Simulation summary

Al2S3 (R32) (anion: S) was studied in vdW-DF3-opt2, where its energy change on hydrolysis to give H$_{2}$S equals -1.10 eV per H₂O.

Ta$_{17}$Se$_{3}$S$_{4}$ (C2/m, #12) (anion: S) was studied in r2SCAN+rVV10, where its energy change on hydrolysis to give H$_{2}$S equals -1.22 eV per H₂O.

Within r2SCAN+rVV10, LiBiS$_{2}$ (Cmme, #67) (anion: S) is found to have an energy change on hydrolysis to give H$_{2}$S of -0.04 eV per H₂O.

Within r2SCAN+rVV10, LiInHfZrS$_{6}$ (C2/c, #15) (anion: S) is found to have an energy change on hydrolysis to give H$_{2}$S of -0.87 eV per H₂O.

Bi$_{3}$SbS$_{6}$ (Pm, #6) (anion: S) was studied in r2SCAN+rVV10, where its energy change on hydrolysis to give H$_{2}$S equals 0.32 eV per H₂O.